Computed values

When the elementary step Rh(CH<sub>2</sub>CHCH<sub>2</sub>)<sub>2</sub>* + H* → Rh(CH<sub>2</sub>CHCH<sub>2</sub>)* + CH<sub>3</sub>CHCH<sub>2</sub>* on Rh(211) is calculated with optB88-vdW//rev-vdW-DF2 (remark: this method puts whole depositions too far uphill), the Δ<sub>r</sub>E for separately adsorbed species is -0.14 eV.
When vacancy-compensated Fe-doped Pca2₁ Hf<sub>0.5</sub>Zr<sub>0.5</sub>O<sub>2</sub>, Fe on 18.8% of cation sites and vacancies on 4.69% of O sites (fully relaxed, single Hf<sub>13</sub>Zr<sub>13</sub>Fe<sub>6</sub>O<sub>61</sub> SQS) is calculated with PBEsol (remark: the gap is narrow, which makes responses unsure; an electronic state is unsure), the average clamped static dielectric constant is 27.0, the clamped static relative permittivity along a (long axis) is 24.5, the clamped static relative permittivity along b is 28.3 and the clamped static relative permittivity along the polar axis c is 28.1.
We ran LAK on r2SCAN geometries on an O atom (neighbours Ga at 1.89 Å (which has 4 O), Ga at 2.11 Å (5 O), In at 2.16 Å (5 O), Zn at 2.17 Å (4 O); 1.68 Å from the defect) at an O vacancy (charge +2; the missing O was bonded to 1 In, 1 Ga and 1 Zn; nearest metals Zn at 2.0 Å, Ga at 2.5 Å, In at 2.5 Å, Zn at 3.2 Å and Ga at 3.6 Å) in amorphous In-Ga-Zn oxide (In:Ga:Zn = 4:2:3) (remark: such values missed their lab check; a learned potential made the glass) and found that its ¹⁷O quadrupolar coupling constant C_Q is 2.58 MHz and its quadrupolar asymmetry parameter η<sub>Q</sub> is 0.49.
We ran LDA on cubic rocksalt (B1) AlN with zinc and zirconium substituting 4.17% and 4.17% of the cations, respectively (fully relaxed, single Al<sub>44</sub>Zn<sub>2</sub>Zr<sub>2</sub>N<sub>48</sub> SQS) (remark: not checked against measurements) and found that its unit-cell parameter a is 4.057 Å.
We ran rev-vdW-DF2 on CHNH2 adsorbed on Si-terminated C54-TiSi2(111) and found that its minimum adsorbate–surface C–Si distance is 1.81 Å, its minimum adsorbate–surface C–Ti distance is 2.29 Å, its minimum adsorbate–surface N–Ti distance is 2.27 Å, its d_C–H of the adsorbed species is 1.09 Å, its d_C–N of the adsorbed species is 1.42 Å and its d_N–H of the adsorbed species is 1.02 Å.
When a substitutional W atom in c-Si is calculated with r²SCAN, the nearest-neighbour distance d<sub>NN</sub> of W (neighbour: Si), charge 0 is 2.43 Å and the off-centre displacement of the W atom at charge 0 is 0.09 Å.
When AlH2(acac) adsorbed on Al-terminated RuAl(100) (acac: acetylacetonate) is calculated with rev-vdW-DF2, the maximum Al–O bond distance in the adsorbate is 1.92 Å, the maximum C–O bond distance in the adsorbate is 1.50 Å and the maximum Al–H bond distance in the adsorbate is 1.79 Å.
When gaseous MoCl4(NH2) (name: amidotetrachloromolybdenum) is calculated with binary-encounter-Bethe (BEB) theory on Hartree-Fock orbitals with an ωB97M-V threshold (remark: not checked against measurements; its ionization threshold is unsure; Hartree-Fock's electronic state may differ from DFT's), the maximum of the total ionization cross section σ<sub>ion</sub>(E) for electron collisions is 18.5 Å² and the peak position of the electron-impact ionization cross section is 74 eV.
We ran HSE06 on r2SCAN geometries on an O atom (bonded to 2 In, 1 Ga and 1 Zn; 3.62 Å from the defect) at interstitial H (charge -1; as a hydroxyl; nearest metals Ga at 2.4 Å, Ga at 2.5 Å, In at 2.6 Å, Zn at 3.0 Å and In at 3.1 Å) in amorphous multicomponent oxide with In, Ga and Zn cations in a mole ratio of 5:1:3 (remark: such values missed their lab check; a learned potential made the glass; it may ionize in a larger cell; metals trap two of the electrons, and in HSE06 such forms are almost never as stable as charge +1; includes a lasting rearrangement of the glass) and found that its ¹⁷O quadrupolar coupling constant C_Q is 2.52 MHz.
When the gas-phase dissociative electron attachment e⁻ + CF3CHF → C2HF3 + F⁻ (parent molecule: 1,2,2,2-tetrafluoroethyl radical) is calculated with CCSD(T)//ωB97X-D3(BJ) (remark: not checked against measurements), the E<sub>th</sub> (thermochemical, 0 K) is -0.49 eV.
When adsorbed CH<sub>3</sub>C(CH<sub>2</sub>)CH<sub>3</sub> on Ir(111) is calculated with optB88-vdW//rev-vdW-DF2 (remark: the same calculation in rev-vdW-DF2 missed its lab check on binding energies), the harmonic-oscillator adsorption free energy at 10 Pa, 200 °C is 0.05 eV, the harmonic-oscillator adsorption free energy at 10 Pa, 300 °C is 0.32 eV and the harmonic-oscillator adsorption free energy at 10 Pa, 400 °C is 0.60 eV.
When an O atom (bonded to 1 In, 1 Ga and 1 Zn at 1.78 to 2.07 Å) in amorphous InGaZnO4 of low density (4.75 g/cm³) (defect-free, quenched sample 3) is calculated with r²SCAN (remark: such values missed their lab check; a learned potential made the glass; the sign means little, as η is near 1), the ¹⁷O quadrupolar coupling constant C_Q is 4.74 MHz and the quadrupolar asymmetry parameter η<sub>Q</sub> is 0.96.